Simulation summary

According to r2SCAN meta-GGA, NaCuHgSnSe4 [I-4] (-1.2% biaxial strain in the (110) plane) has a lowest optical-branch frequency at the BZ center (negative for an imaginary mode) of 29.85 cm^-1.